## O vacancy with 2 N in place of 2 O beside it near the interface of amorphous SiO2 on amorphous InGaZnO4, 0.7 Å into the a-InGaZnO4 from interface 2
TASK results
remark: one site in one model; its depth differs with its charge; the same calculation in HSE06 missed its lab check
(+2/+1) charge transition level above the VBM of amorphous InGaZnO4: 0.23 eV
(+1/0) charge transition level above the VBM of amorphous InGaZnO4: 1.95 eV
(0/-2) charge transition level above the VBM of amorphous InGaZnO4: 2.39 eV

## N-on-O substitutional defect near the amorphous Al2O3/amorphous InGaZnO4 heterointerface, interface 2, depth 2.6 Å into a-Al2O3, 2 aluminum neighbors
TASK results
remark: one site in one model; the glass itself may hold the carrier; its depth differs with its charge; the same calculation in HSE06 missed its lab check
(+1/0) charge transition level above the VBM of amorphous InGaZnO4: 0.92 eV